DFT results

Bi1 Sb3 Sc4 Te4 (space group I4mm) / HSE06 / volume: 27 Å³ per atom